DFT results

MACE-MPA-0 (machine-learned potential) predicts that TiTaIr4 (F-43m, #216) has an enthalpy of formation of -0.32 eV atom⁻¹.

PBE predicts that CaSrTi2O6 (P4/mmm) (remark: doubtful: it includes the strain energy of another functional's geometry) has an enthalpy of formation of -3.10 eV atom⁻¹.

r2SCAN gives L10 NiPt (spins ferromagnetic) an enthalpy of formation of -0.14 eV atom⁻¹. Experimentally, Pt0.5Ni0.5 (alloy, Fm-3m) has a formation enthalpy of -9.264 kJ/mol, or -0.09601 eV/atom (298 K, solid solution, from solid Pt and Ni).

PBEsol gives TaNb3WC5 (R3m, #160) an enthalpy of formation of -0.49 eV atom⁻¹.

PET-MAD-S 1.6 (machine-learned potential) gives Ta2CAl (R-3m, #166) an enthalpy of formation of -0.57 eV atom⁻¹.

PBEsol gives ordered SnSe0.75Te0.25 (R-3m, #166) an enthalpy of formation of -0.40 eV atom⁻¹.

SevenNet-0 (machine-learned potential) predicts that ordered Sn0.75Ge0.25O2 (Pmmm, #47) has an enthalpy of formation of -1.64 eV atom⁻¹.

PBE gives YPdC2 (Amm2) an enthalpy of formation of -0.25 eV atom⁻¹.

PBE predicts that CsRbLu2Se4 (P1, #1) has an enthalpy of formation of -1.69 eV atom⁻¹.

PBE predicts that K2ReF4Cl2 (P4/mmm, #123) has an enthalpy of formation of -1.66 eV atom⁻¹.

LDA predicts that γ-Cu3Sn (Fm-3m) has an enthalpy of formation of 0.05 eV atom⁻¹. Experimentally, Cu3Sn (ε) has a formation enthalpy of -31 kJ/mol (298 K).

LDA predicts that VTaSi2 (Pmmm, #47) has an enthalpy of formation of -0.30 eV atom⁻¹.